DFT results

PBEsol run on Ru2B3 (P6_3/mmc), Pb at the Ru position (Pb_Ru), substituted fraction x = 1/16 finished: density of states within about 0.4 eV of the Fermi energy = 0.289 states/eV per atom